Relaxed structures from a DFT study of the Si vacancy at the Si core of the 90° Shockley partial in SiC (F-43m)

They can include metastable forms and reference structures, such as a clean host or a free molecule. Learned potentials proposed many of the starting structures, and made any amorphous part.

The defect in the dipole's cell (C288Si287, charge +2), relaxed in r2SCAN:
575
Lattice="15.0888 -15.1411 0.0158 16.9147 15.1411 -0.0209 0 0 12.3218" pbc="T T T"
C 15.714 -12.923 0.014
Si 17.455 -12.275 0.019
C 12.053 -10.413 0.016
Si 13.835 -9.777 0.014
C 8.443 -7.879 0.025
C 13.823 -7.881 0.011
Si 15.607 -7.251 0.007
Si 10.243 -7.25 0.01
C 15.645 -5.361 0.005
Si 22.703 -4.786 0.017
Si 6.634 -4.686 0.03
Si 12.099 -4.719 0.005
C 22.756 -2.902 0.02
C 27.852 -2.92 0.008
C 12.193 -2.824 0.001
C 6.613 -2.711 0.035
Si 8.462 -2.307 0.019
Si 2.898 -2.187 0.025
Si 14.038 -2.199 0
C 2.666 -0.298 0.033
C 14.265 -0.315 -0.003
Si 0.831 0.328 0.005
C 27.269 2.158 0.009
C 5.837 2.3 0.001
Si 29.044 2.829 -0.001
C 12.841 4.738 -0.007
C 18.149 4.738 -0.002
C 23.546 4.685 0.032
Si 25.35 5.327 0.01
Si 14.615 5.368 -0.005
Si 19.949 5.36 0.005
C 14.63 7.247 0.002
C 19.974 7.267 0.006
Si 11.102 7.843 0.012
Si 16.399 7.887 -0.001
Si 21.766 7.898 0.014
C 11.084 9.706 0.042
C 16.371 9.776 -0.002
C 21.758 9.824 0.008
Si 12.83 10.352 0.004
Si 18.137 10.415 -0.001
C 18.053 12.307 -0.007
Si 14.477 12.907 -0.014
Si 10.808 0.437 0.07
Si 23.541 2.755 0.067
Si 24.527 -2.325 0.169
Si 6.115 0.464 0.155
C 25.059 -0.501 0.608
Si 8.543 0.382 1.111
C 26.595 -0.495 1.319
C 8.428 2.275 1.404
C 20.021 -10.351 1.528
Si 16.501 -9.766 1.55
C 16.49 -7.88 1.546
C 21.779 -7.894 1.519
Si 23.548 -7.299 1.538
Si 18.259 -7.243 1.54
C 18.292 -5.364 1.54
Si 20.068 -4.75 1.539
Si 9.38 -4.716 1.544
Si 14.775 -4.729 1.547
C 20.15 -2.868 1.535
C 9.447 -2.78 1.516
C 14.876 -2.836 1.546
Si 21.926 -2.272 1.55
Si 11.351 -2.168 1.538
Si 16.696 -2.203 1.536
C 22.169 -0.381 1.487
C 16.919 -0.317 1.521
Si 13.447 0.33 1.538
Si 18.752 0.313 1.494
Si 30.182 0.313 1.514
C 3.251 2.236 1.544
C 13.615 2.212 1.526
C 18.95 2.201 1.524
Si 15.406 2.848 1.53
Si 20.789 2.805 1.532
Si 4.955 2.935 1.537
Si 10.175 2.914 1.503
C 15.482 4.733 1.535
C 20.842 4.712 1.543
C 26.242 4.667 1.545
C 10.204 4.765 1.518
Si 6.694 5.39 1.482
Si 11.977 5.368 1.534
Si 17.268 5.369 1.537
C 11.984 7.23 1.548
C 17.29 7.26 1.54
Si 13.745 7.868 1.543
Si 19.072 7.894 1.544
C 13.717 9.745 1.547
C 19.052 9.793 1.541
Si 15.467 10.395 1.538
Si 20.829 10.439 1.55
C 15.381 12.282 1.527
Si 17.12 12.932 1.53
C 16.907 14.825 1.521
C 13.055 -12.934 1.551
Si 14.813 -12.293 1.556
C 14.737 -10.404 1.553
Si 11.13 -9.807 1.558
C 11.129 -7.885 1.556
Si 12.931 -7.255 1.553
Si 7.543 -7.242 1.57
C 23.545 -5.452 1.551
C 12.966 -5.351 1.552
C 7.557 -5.297 1.566
Si 25.295 -4.842 1.62
C 3.849 -2.804 1.568
Si 26.97 -2.331 1.555
Si 5.623 -2.12 1.605
C 11.659 -0.298 1.55
Si 3.471 0.355 1.586
Si 26.268 2.724 1.556
Si 22.65 5.326 1.571
C 22.667 7.256 1.556
C 25.268 -2.999 1.713
C 5.318 -0.244 1.659
C 24.382 2.108 1.658
Si 23.919 0.231 1.869
C 9.03 -0.295 2.875
C 29.29 -0.335 3.016
Si 21.336 0.268 3.016
Si 27.407 0.264 2.966
C 10.99 2.228 3.041
Si 7.558 2.943 2.982
C 7.576 4.792 3.014
C 15.711 -12.924 3.097
Si 17.453 -12.277 3.102
C 12.049 -10.42 3.096
C 17.391 -10.396 3.089
Si 13.832 -9.781 3.093
Si 19.14 -9.745 3.08
C 8.442 -7.885 3.106
C 13.822 -7.885 3.092
C 19.13 -7.88 3.078
Si 15.607 -7.253 3.087
Si 20.896 -7.273 3.066
Si 10.238 -7.245 3.1
C 15.645 -5.363 3.085
C 20.907 -5.418 3.075
C 10.264 -5.316 3.098
Si 22.673 -4.846 3.084
Si 12.088 -4.71 3.096
Si 17.432 -4.731 3.081
Si 6.648 -4.645 3.114
C 22.679 -3.02 3.085
C 27.855 -2.904 3.102
C 12.165 -2.808 3.103
C 17.532 -2.845 3.077
C 6.65 -2.671 3.115
Si 2.873 -2.194 3.103
Si 14.022 -2.195 3.09
Si 19.326 -2.222 3.073
Si 8.58 -2.123 3.062
C 2.624 -0.303 3.106
C 14.25 -0.31 3.092
C 19.537 -0.334 3.052
Si 0.822 0.327 3.083
Si 10.802 0.348 3.068
Si 16.08 0.325 3.073
C 16.265 2.211 3.068
C 21.652 2.157 3.095
C 27.244 2.164 3.069
C 5.805 2.36 3.071
Si 18.075 2.841 3.068
Si 29.032 2.819 3.067
Si 12.77 2.852 3.063
C 12.835 4.729 3.073
C 18.15 4.735 3.075
C 23.542 4.682 3.132
Si 25.349 5.322 3.093
Si 9.339 5.393 3.055
Si 14.611 5.362 3.075
Si 19.951 5.357 3.083
C 9.338 7.244 3.07
C 14.627 7.242 3.081
C 19.975 7.265 3.083
Si 11.108 7.844 3.094
Si 16.396 7.882 3.08
Si 21.769 7.902 3.093
C 11.095 9.695 3.124
C 16.365 9.771 3.078
C 21.766 9.83 3.087
Si 12.831 10.357 3.092
Si 18.128 10.408 3.079
C 18.036 12.298 3.071
Si 14.473 12.917 3.059
Si 23.529 2.755 3.187
Si 24.361 -2.349 3.265
Si 5.98 0.516 3.252
C 23.845 -0.514 3.731
Si 8.081 0.519 4.239
C 22.302 -0.502 4.402
C 8.426 2.324 4.513
C 13.038 -12.937 4.63
Si 14.804 -12.298 4.636
C 14.733 -10.407 4.634
C 20.024 -10.354 4.625
Si 11.148 -9.783 4.64
Si 16.499 -9.768 4.63
C 11.139 -7.871 4.639
C 16.488 -7.883 4.627
C 21.778 -7.877 4.605
Si 23.549 -7.281 4.625
Si 7.541 -7.237 4.647
Si 12.936 -7.249 4.633
Si 18.257 -7.247 4.62
C 18.288 -5.371 4.621
C 23.548 -5.429 4.637
C 7.55 -5.3 4.647
C 12.971 -5.35 4.631
Si 20.064 -4.766 4.616
Si 9.361 -4.669 4.644
Si 14.777 -4.728 4.626
C 20.137 -2.893 4.616
C 3.813 -2.83 4.638
C 14.88 -2.838 4.624
C 9.399 -2.737 4.643
Si 21.909 -2.329 4.607
Si 26.966 -2.272 4.633
Si 16.695 -2.202 4.618
C 26.741 -0.38 4.552
C 16.914 -0.316 4.612
Si 13.411 0.343 4.634
Si 18.729 0.316 4.597
Si 30.158 0.311 4.58
C 3.248 2.234 4.629
C 13.616 2.219 4.608
C 18.936 2.206 4.612
Si 15.411 2.848 4.609
Si 20.768 2.819 4.619
Si 26.339 2.805 4.642
Si 4.962 2.925 4.622
Si 10.182 2.906 4.575
C 15.484 4.734 4.614
C 20.834 4.721 4.628
C 26.278 4.712 4.629
C 10.209 4.765 4.594
Si 6.691 5.41 4.571
Si 11.98 5.372 4.615
Si 17.269 5.365 4.616
C 11.987 7.234 4.631
C 17.288 7.256 4.619
C 22.663 7.26 4.637
Si 13.749 7.868 4.623
Si 19.068 7.886 4.623
C 13.721 9.742 4.626
C 19.041 9.782 4.619
Si 15.467 10.397 4.617
Si 20.815 10.421 4.625
C 15.378 12.287 4.607
Si 17.117 12.934 4.611
C 16.9 14.827 4.599
Si 25.306 -4.826 4.679
C 25.284 -2.974 4.738
Si 11.287 -2.159 4.655
Si 5.573 -2.144 4.653
C 5.154 -0.282 4.713
C 11.528 -0.271 4.676
Si 3.411 0.342 4.666
C 24.556 2.142 4.743
Si 22.643 5.338 4.653
Si 24.991 0.258 4.955
C 7.82 -0.272 5.949
Si 21.509 0.26 6.045
Si 19.337 -2.219 6.148
Si 8.32 -2.126 6.112
C 19.624 -0.337 6.097
C 29.372 -0.338 6.137
Si 16.076 0.326 6.146
Si 27.572 0.263 6.087
C 21.684 2.159 6.136
C 5.869 2.269 6.141
C 11.052 2.339 6.135
Si 12.817 2.899 6.149
Si 7.572 2.964 6.054
C 7.573 4.806 6.103
Si 9.342 5.399 6.128
C 9.341 7.246 6.147
Si 14.479 12.909 6.149
C 15.709 -12.924 6.179
Si 17.451 -12.278 6.178
C 12.054 -10.413 6.18
C 17.393 -10.393 6.171
Si 13.835 -9.777 6.177
Si 19.142 -9.732 6.158
C 8.442 -7.877 6.187
C 13.824 -7.881 6.173
C 19.137 -7.864 6.16
Si 15.608 -7.251 6.168
Si 20.907 -7.251 6.151
Si 10.237 -7.236 6.179
C 15.646 -5.361 6.166
C 20.931 -5.381 6.161
C 10.267 -5.31 6.175
Si 22.705 -4.785 6.177
Si 6.601 -4.692 6.185
Si 12.09 -4.712 6.171
Si 17.434 -4.729 6.161
C 22.757 -2.901 6.181
C 27.854 -2.915 6.17
C 6.533 -2.794 6.187
C 12.184 -2.818 6.167
C 17.537 -2.841 6.157
Si 2.881 -2.191 6.187
Si 14.028 -2.197 6.162
C 2.636 -0.302 6.223
C 14.26 -0.312 6.158
Si 0.819 0.327 6.183
Si 6.048 0.379 6.188
C 16.264 2.212 6.151
C 27.269 2.159 6.172
Si 18.072 2.844 6.151
Si 23.541 2.755 6.228
Si 29.044 2.829 6.163
C 18.147 4.735 6.159
C 23.546 4.684 6.193
C 12.859 4.761 6.156
Si 25.349 5.33 6.172
Si 14.626 5.379 6.157
Si 19.946 5.355 6.166
C 14.636 7.255 6.163
C 19.967 7.256 6.166
Si 11.108 7.856 6.172
Si 16.402 7.89 6.16
Si 21.755 7.888 6.174
C 11.087 9.716 6.204
C 16.369 9.777 6.159
C 21.736 9.795 6.167
Si 12.833 10.357 6.165
Si 18.132 10.412 6.159
C 18.041 12.303 6.156
Si 24.528 -2.324 6.33
Si 10.915 0.499 6.286
C 25.06 -0.5 6.769
Si 8.782 0.562 7.27
C 26.595 -0.494 7.481
C 22.169 -0.381 7.647
C 8.439 2.363 7.57
Si 6.691 5.41 7.647
C 13.056 -12.934 7.716
Si 14.815 -12.293 7.72
C 14.738 -10.404 7.715
C 20.029 -10.361 7.688
Si 11.129 -9.804 7.72
Si 16.503 -9.766 7.71
C 11.129 -7.88 7.718
C 16.492 -7.881 7.707
C 21.779 -7.882 7.692
Si 12.931 -7.253 7.713
Si 23.55 -7.291 7.702
Si 7.545 -7.229 7.728
Si 18.26 -7.243 7.701
C 12.967 -5.35 7.712
C 18.293 -5.364 7.701
C 23.546 -5.446 7.715
C 7.554 -5.286 7.722
Si 20.07 -4.75 7.701
Si 14.775 -4.728 7.706
Si 9.362 -4.636 7.694
C 20.15 -2.867 7.696
C 3.843 -2.8 7.73
C 14.877 -2.835 7.704
C 9.397 -2.666 7.66
Si 21.927 -2.271 7.711
Si 26.971 -2.329 7.717
Si 16.697 -2.201 7.695
Si 5.621 -2.133 7.745
Si 11.334 -2.148 7.697
C 16.922 -0.315 7.68
Si 13.479 0.331 7.72
Si 18.754 0.314 7.654
Si 30.184 0.314 7.685
C 3.261 2.236 7.7
C 13.635 2.218 7.69
C 18.951 2.202 7.685
Si 26.268 2.726 7.718
Si 20.79 2.806 7.693
Si 4.97 2.917 7.668
Si 15.419 2.852 7.694
Si 10.198 2.97 7.658
C 15.489 4.737 7.697
C 20.843 4.713 7.705
C 26.242 4.669 7.706
C 10.218 4.805 7.681
Si 22.652 5.329 7.732
Si 11.991 5.389 7.693
Si 17.272 5.371 7.699
C 11.991 7.246 7.71
C 17.292 7.263 7.702
C 22.669 7.258 7.717
Si 13.752 7.877 7.704
Si 19.073 7.895 7.704
C 13.721 9.752 7.709
C 19.05 9.795 7.703
Si 15.47 10.399 7.7
Si 20.828 10.437 7.704
C 15.384 12.285 7.692
Si 17.123 12.935 7.696
C 16.911 14.826 7.701
Si 25.297 -4.838 7.783
C 11.71 -0.297 7.757
C 5.409 -0.234 7.824
Si 3.51 0.359 7.75
C 24.382 2.109 7.819
C 25.268 -2.996 7.875
Si 23.919 0.232 8.03
Si 27.405 0.264 9.128
Si 7.543 2.97 9.095
C 17.395 -10.397 9.25
Si 19.142 -9.746 9.236
C 19.131 -7.88 9.239
Si 15.608 -7.253 9.246
Si 20.895 -7.268 9.233
C 15.646 -5.363 9.244
C 20.906 -5.415 9.24
C 10.261 -5.286 9.242
Si 22.673 -4.845 9.248
Si 17.433 -4.73 9.24
C 22.678 -3.019 9.247
C 17.533 -2.844 9.237
Si 14.031 -2.193 9.247
Si 19.326 -2.221 9.234
Si 8.53 -2.04 9.213
C 19.539 -0.333 9.213
C 29.287 -0.335 9.18
C 8.947 -0.091 9.157
Si 16.097 0.326 9.24
Si 21.337 0.27 9.177
Si 10.83 0.386 9.25
C 11.011 2.249 9.188
C 16.272 2.213 9.233
C 27.245 2.164 9.23
C 5.817 2.366 9.228
Si 18.08 2.844 9.231
Si 29.033 2.819 9.228
Si 12.789 2.863 9.221
C 12.84 4.735 9.232
C 18.154 4.738 9.237
C 7.583 4.8 9.195
Si 9.345 5.399 9.218
Si 14.617 5.367 9.237
Si 19.954 5.361 9.244
C 9.34 7.247 9.236
C 14.63 7.246 9.242
C 19.979 7.271 9.244
Si 16.4 7.887 9.242
C 16.371 9.776 9.241
C 21.772 9.84 9.246
Si 18.136 10.415 9.241
C 18.052 12.308 9.238
Si 14.473 12.917 9.222
C 15.723 -12.923 9.259
Si 17.464 -12.278 9.258
C 12.05 -10.42 9.256
Si 13.833 -9.781 9.253
C 8.443 -7.877 9.266
C 13.823 -7.884 9.251
Si 10.236 -7.233 9.254
Si 12.092 -4.705 9.251
Si 6.656 -4.638 9.263
C 27.856 -2.904 9.265
C 12.171 -2.808 9.254
C 6.653 -2.663 9.271
Si 2.896 -2.187 9.268
C 2.689 -0.294 9.286
C 14.281 -0.309 9.264
Si 0.851 0.33 9.253
C 21.653 2.159 9.257
Si 23.53 2.757 9.349
C 23.544 4.685 9.294
Si 25.35 5.327 9.254
Si 11.109 7.846 9.256
Si 21.772 7.908 9.251
C 11.095 9.696 9.287
Si 12.832 10.358 9.254
Si 24.36 -2.348 9.427
Si 6.137 0.561 9.402
C 23.844 -0.513 9.893
C 8.054 0.785 9.895
C 22.302 -0.501 10.563
C 8.398 2.074 10.584
C 26.737 -0.381 10.712
Si 30.161 0.311 10.738
Si 10.168 2.839 10.72
Si 6.692 5.408 10.739
C 13.042 -12.937 10.789
Si 14.809 -12.297 10.795
C 14.734 -10.407 10.794
C 20.026 -10.348 10.784
Si 11.148 -9.783 10.796
Si 16.5 -9.768 10.79
C 11.14 -7.87 10.791
C 16.488 -7.883 10.787
C 21.779 -7.88 10.772
Si 23.549 -7.284 10.79
Si 7.545 -7.236 10.807
Si 12.937 -7.25 10.79
Si 18.256 -7.247 10.78
C 12.973 -5.351 10.787
C 18.287 -5.371 10.781
C 23.548 -5.432 10.801
C 7.559 -5.286 10.806
Si 20.062 -4.763 10.779
Si 25.305 -4.828 10.841
Si 9.371 -4.68 10.79
Si 14.78 -4.729 10.785
C 20.136 -2.891 10.778
C 3.861 -2.799 10.806
C 14.884 -2.84 10.783
C 9.417 -2.678 10.785
Si 21.908 -2.328 10.769
Si 26.964 -2.274 10.794
Si 11.326 -2.152 10.802
Si 16.7 -2.202 10.778
Si 5.636 -2.117 10.808
C 11.554 -0.275 10.825
C 16.925 -0.316 10.778
Si 13.427 0.34 10.795
Si 18.735 0.317 10.76
Si 3.506 0.36 10.835
C 3.265 2.239 10.79
C 13.615 2.218 10.769
C 18.94 2.207 10.775
Si 15.412 2.849 10.772
Si 20.77 2.821 10.781
Si 26.338 2.805 10.802
Si 4.965 2.939 10.781
C 10.183 4.715 10.75
C 15.485 4.735 10.776
C 20.836 4.725 10.789
C 26.278 4.713 10.788
Si 11.968 5.348 10.774
Si 22.645 5.341 10.814
Si 17.272 5.369 10.778
C 11.977 7.216 10.792
C 17.293 7.262 10.781
C 22.667 7.268 10.798
Si 13.744 7.86 10.784
Si 19.076 7.896 10.784
C 13.719 9.736 10.788
C 19.057 9.797 10.782
Si 15.467 10.396 10.779
Si 20.836 10.442 10.784
C 15.382 12.287 10.768
Si 17.123 12.935 10.772
C 16.908 14.827 10.755
C 25.282 -2.976 10.9
C 5.379 -0.238 10.898
C 24.556 2.142 10.904
Si 24.989 0.258 11.116
Si 21.51 0.26 12.207
Si 27.571 0.262 12.245
Si 7.556 2.892 12.206
C 7.583 4.749 12.244
C 17.393 -10.392 12.33
Si 19.139 -9.729 12.32
C 19.135 -7.862 12.32
Si 20.906 -7.251 12.313
C 20.929 -5.381 12.321
C 10.274 -5.324 12.322
Si 17.433 -4.73 12.322
C 17.537 -2.842 12.319
Si 19.337 -2.219 12.31
C 19.626 -0.336 12.26
C 29.369 -0.339 12.292
Si 16.078 0.325 12.309
C 16.262 2.212 12.313
C 21.685 2.16 12.298
C 11.009 2.28 12.291
Si 18.072 2.846 12.312
Si 12.788 2.871 12.306
Si 9.339 5.369 12.29
C 9.338 7.223 12.307
